DFT results

Within HSE06 momentum matrix elements and transition energies, Al16Ga14In6N36:Hg is found to have a radiative capture coefficient for electrons of 0.383 10⁻¹³ cm³/s.
Within HSE06 momentum matrix elements and transition energies, Al18Ga18N36:Hg is found to have a radiative capture coefficient for electrons of 0.659 10⁻¹³ cm³/s.
Within HSE06 momentum matrix elements and transition energies, C in Al10Ga26N36 is found to have a radiative capture coefficient for electrons of 0.536 10⁻¹³ cm³/s.
Al15Ga18In3N36:Mg was studied in HSE06 momentum matrix elements and transition energies, where its radiative capture coefficient for electrons equals 1.00 10⁻¹³ cm³/s.
Al4Ga31In1N36 containing the Mg–P defect complex was studied in HSE06 momentum matrix elements and transition energies, where its radiative capture coefficient for electrons equals 0.764 10⁻¹³ cm³/s.